DFT results

When SrY3Ru in P63/mmc is calculated with DFT-r2SCAN, the formation energy is -0.19 eV atom⁻¹.